LiTlGeF6 in P312 / mTASK / calculated min. direct gap: 7.977 eV
IO2F in Cc / DFT-LDA / calculated min. direct gap: 2.510 eV
Bi3AsSe6 in R3m, (0001) in-plane biaxial strain of +2%, no out-of-plane cell relaxation / HSE06+D3(BJ) / calculated min. direct gap: 0.544 eV
BaSrCaMoO6 in F-43m / r2SCAN meta-GGA / calculated min. direct gap: 2.535 eV